First-principles data

DFT (LDA) run on monoclinic InGaS3 (space group Cm) finished: shortest S–neighbor distance in the first coordination shell = 2.288 Å, largest S–ligand distance in the first coordination shell = 2.671 Å